Calculated properties

compound, space group, theory, remark, net magnetization [Bohr magnetons per atom]
Bi₄Sr₃O₁₃, #160, vdW-DF-cx, the magnetic order is undecided, 0.01
NiScC₂, #129, r2SCAN meta-GGA, -, 0.00
Sn₃Pt₂CoNa₃, #189, r2SCAN+rVV10, -, 0.00
ReO3-type aluminum trifluoride, -, r2SCAN0, -, 0.00
W₄Mg₂CuBiO₁₆, #13, HSE06 hybrid DFT, -, 0.00
Ca₃BO₃P, #194, r2SCAN meta-GGA, -, 0.00
Pb₄SF₆, #166, r2SCAN+rVV10, -, 0.00
ThPt12, Immm, r2SCAN meta-GGA, -, 0.00
NbTa₂O₃, #123, r2SCAN meta-GGA, -, 0.00
ZnLa₂BaTeSe₄, #140, r2SCAN+rVV10, -, 0.00
Ba2ScCl7, P42/m, r2SCAN meta-GGA, -, 0.00
ZnBeSi₂As₄, #5, HSE06 hybrid DFT, -, 0.00